Task: estimate the HSE06 hybrid DFT result for a neutral F interstitial in SnZnGe2O6 (space group R3) (40-atom cell, from the pure elements) (remark: doubtful: it includes the strain energy of another functional's geometry).
Answer: formation enthalpy -1.17 eV

Q: What does SevenNet-l3i5 (machine-learned potential) give for a neutral Sb-on-Sn antisite defect (SbSn) in ZnGaSnSb3 (space group Imm2) (30-atom cell, chemical potentials of the pure elements)?
A: The formation enthalpy is 0.63 eV.

Q: What does r²SCAN+rVV10 give for the neutral Ga self-interstitial (Ga_i) in Ga3Al3As4Sb2 (space group Pmm2) (24-atom cell, chemical potentials of the pure elements) (remark: doubtful: it includes the strain energy of another functional's geometry)?
A: The formation enthalpy is 2.45 eV.

Q: What does r2SCAN meta-GGA give for a neutral Ti vacancy defect (Va_Ti) in Zr2Ti2VN5 (space group R-3m) (40-atom cell, chemical potentials of the pure elements)?
A: The formation enthalpy is 3.21 eV.

Q: What does HSE06 hybrid DFT give for neutral H in an interstitial position (H_i) in ordered Zr0.75Ti0.25N (space group Cmmm) (32-atom cell, chemical potentials of the pure elements) (remark: doubtful: it includes the strain energy of another functional's geometry)?
A: The formation enthalpy is 1.39 eV.

Q: What does DFT (PBEsol) give for a neutral Mg vacancy defect (VMg) in Mg2ScPd3 (space group P4/mmm) (48-atom cell, chemical potentials of the pure elements)?
A: The formation enthalpy is 2.34 eV.

Task: estimate the PET-OMAD-S (machine-learned potential) result for a neutral Ti vacancy defect (VTi) (site 2 of 2) in Ti3Ta3Si4 (space group C2) (30-atom cell, chemical potentials of the pure elements).
Answer: formation enthalpy 3.63 eV

Q: What does r²SCAN+SOC give for a neutral La-on-Au antisite defect (LaAu) (4-fold site) in La2RhAu3Zn4 (space group P-4m2) (30-atom cell, chemical potentials of the pure elements) (remark: doubtful: it includes the strain energy of another functional's geometry)?
A: The formation enthalpy is 1.39 eV.

Q: What does r2SCAN meta-GGA give for a neutral Ta vacancy defect (VTa) (next to 7 Pt, 1 Rh and 4 Ta) in Ta6RhPt5 (space group Immm) (36-atom cell, chemical potentials of the pure elements)?
A: The formation enthalpy is 2.39 eV.

Task: estimate the r2SCAN meta-GGA result for the neutral Bi self-interstitial (Bi_i) in Ca5Bi3O12 (space group P-62m) (40-atom cell, chemical potentials of the pure elements).
Answer: formation enthalpy -0.08 eV

Task: estimate the PET-OMAD-S (machine-learned potential) result for a neutral Sr vacancy in Sr2IrN2 (space group I4/mmm) (25-atom cell, from the pure elements).
Answer: formation enthalpy 3.02 eV

Q: What does HSE06 hybrid DFT give for a neutral Po vacancy defect (VPo) in antifluorite K2Po (Po-rich case, periodic cell with 24 atoms) (remark: doubtful: it includes the strain energy of another functional's geometry)?
A: The formation enthalpy is 3.55 eV.

Q: What does DFT (PBEsol) give for a neutral Ti-on-Nb antisite defect (TiNb) in TiNbF6 (space group Fm-3m) (32-atom cell, chemical potentials of the pure elements)?
A: The formation enthalpy is -2.69 eV.

Q: What does DFT (PBEsol) give for the neutral Te self-interstitial (Te_i) in Cd5HgSe4Te2 (space group Cm) (36-atom cell, chemical potentials of the pure elements)?
A: The formation enthalpy is 1.70 eV.

Task: estimate the DFT (PBEsol) result for a neutral Y vacancy in CaYZn4 (space group Immm) (24-atom cell, from the pure elements).
Answer: formation enthalpy 3.12 eV

Task: estimate the HSE06 hybrid DFT result for a neutral Rh vacancy defect (VRh) (13-fold site) in YSc2Rh3 (space group P4/mmm) (24-atom cell, chemical potentials of the pure elements) (remark: doubtful: it includes the strain energy of another functional's geometry).
Answer: formation enthalpy 2.59 eV

Q: What does r2SCAN meta-GGA give for a neutral Sr vacancy defect (VSr) in SrInB2O6 (space group R-3) (40-atom cell, chemical potentials of the pure elements)?
A: The formation enthalpy is 11.80 eV.

Q: What does r2SCAN meta-GGA give for a neutral Ba vacancy defect (VBa) (9-fold site) in Ba5Al5P (space group P-6m2) (44-atom cell, chemical potentials of the pure elements)?
A: The formation enthalpy is 0.61 eV.

Q: What does DFT (PBEsol) give for a neutral Ca-on-Pu antisite defect (CaPu) in CaPuO4 (space group R-3m) (24-atom cell, chemical potentials of the pure elements) (remark: doubtful)?
A: The formation enthalpy is 6.27 eV.

Q: What does DFT-LDA give for a neutral Ga vacancy defect (VGa) (site 3 of 7) in Ga7AlTe4Se4 (space group P3m1) (48-atom cell, chemical potentials of the pure elements) (remark: doubtful: it includes the strain energy of another functional's geometry)?
A: The formation enthalpy is 1.68 eV.

Task: estimate the TPSS result for a neutral Hf vacancy defect (VHf) in HfNbCSn (space group P-3m1) (32-atom cell, chemical potentials of the pure elements) (remark: doubtful: it includes the strain energy of another functional's geometry).
Answer: formation enthalpy 4.22 eV

Q: What does r2SCAN meta-GGA give for a neutral H interstitial in HfWMo2Si8 (space group Cmmm) (24-atom cell, from the pure elements)?
A: The formation enthalpy is 0.49 eV.

Q: What does PET-OMAD-S (machine-learned potential) give for neutral N in an interstitial position (N_i) in Ba2ScP2 (space group C2/c) (30-atom cell, chemical potentials of the pure elements)?
A: The formation enthalpy is -1.71 eV.

Q: What does PET-OMAD-S (machine-learned potential) give for a neutral Ge vacancy in La8Ge3Se5 (space group R-3m) (32-atom cell, from the pure elements)?
A: The formation enthalpy is 1.67 eV.